Calculated properties

Na2HgHF6 (space group Pnnm) was studied in r2SCAN, where its electron mass parallel to the c-axis equals 11 m_0, its me* along b equals 29 m_0 and its electron effective mass along a equals 48 m_0.
Cs3SrNi2F9 (cesium strontium nickel fluoride) (space group P-3m1) was studied in r2SCAN+U, where its ab-plane effective electron mass equals 18 m_0.
Within r2SCAN, LaMg2NbN4 (lanthanum magnesium niobium nitride) (space group Pmn21) is found to have an electron effective mass along a of 0.51 m_0, an electron mass parallel to the c-axis of 0.87 m_0 and a me* along b of 0.92 m_0.
Li3NbO4 (lithium niobium oxide) (space group I4/mmm) was studied in r2SCAN, where its ab-plane effective electron mass equals 0.36 m_0 and its electron mass parallel to the c-axis equals 38 m_0.
SrPd4P6 (space group C2/c) was studied in r2SCAN, where its electron mass 12° off the [101] direction equals 0.13 m_0, its me* along b equals 0.50 m_0 and its electron effective mass at 23° from the a axis equals 0.53 m_0.
Ba2TeSe4 (space group P21/m) was studied in r2SCAN+rVV10, where its me* along b equals 0.26 m_0, its electron mass 2° off the [101] direction equals 0.55 m_0 and its electron mass 16° off the [10−1] direction equals 1.3 m_0.
K3Mg2NpS6 (potassium magnesium neptunium sulfide) (space group C2/m) was studied in r2SCAN, where its me* along b equals 3.6 m_0 and its electron effective mass along a equals 8.7 m_0.
Within r2SCAN, Pb2MgUO6 (lead magnesium uranium oxide) (space group P21/c) is found to have an electron m* at 10° relative to the a–b plane normal of 8.3 m_0, a me* along b of 11 m_0 and an electron effective mass at 10° from the a axis of 20 m_0.